With r2SCAN on HSE06 geometries, we obtain for zinc-site aluminum neighboring a vacancy on the zinc sublattice in zincite (zinc oxide) (charge 0, spin 1/2, about C1 symmetry, nucleus: Zn with 4 O at 1.97 to 1.98 Å, 4.81 Å from the atom with the most spin) a quadrupole coupling eQVzz/h of ⁶⁷Zn of 2.40 MHz and a net spin on the atom (in its Voronoi cell) of 0.003 electrons. Calculations on indium-site hafnium neighboring a vacancy on the indium sublattice in InGaZnO4 (IGZO) in P2/m (Ga and Zn ordered in rows, charge -1, spin 1/2, on the In site with 6 O at a mean 2.19 Å and the In site with 6 O at a mean 2.19 Å, about C1 symmetry, nucleus: Zn with 5 O at 1.97 to 2.20 Å, 2.02 Å from the atom with the most spin) with r2SCAN on HSE06 geometries yield a quadrupole coupling eQVzz/h of ⁶⁷Zn of -11.0 MHz and a net spin on the atom (in its Voronoi cell) of 0.024 electrons.